According to HSE06 on r²SCAN geometries, an In atom (bonded to 6 O at 2.05 to 2.48 Å) in In-Zn-O in the amorphous phase (In:Zn at. ratio 2:1) (defect-free, melt-quenched sample 3) (remark: such values missed their lab check, which had only other elements; a learned potential made the glass) has a ¹¹⁵In quadrupolar coupling constant C_Q of -296 MHz.
At the r²SCAN level, an In atom (bonded to 5 O and 1 H; to 5 O without the defect; 2.27 Å from the defect) at interstitial H (charge -1; as H on metal; nearest metals In at 1.8 Å, In at 2.3 Å, In at 2.5 Å, In at 3.1 Å and In at 3.1 Å) in In-Zn-O in the amorphous phase (In:Zn at. ratio 5:1) (remark: such values missed their lab check, which had only other elements; a learned potential made the glass; usually not the lowest form at this charge; includes a lasting rearrangement of the glass; the sign means little, as η is near 1) shows a ¹¹⁵In quadrupolar coupling constant C_Q of 286 MHz and a η (EFG) of 0.93.
According to r²SCAN, an In atom (bonded to 5 O at 2.06 to 2.25 Å) in In-Ga-O in the amorphous phase (In:Ga at. ratio 2:1) (defect-free, melt-quenched sample 8) (remark: such values missed their lab check, which had only other elements; a learned potential made the glass) has a ¹¹⁵In quadrupolar coupling constant C_Q of 216 MHz and a η (EFG) of 0.83.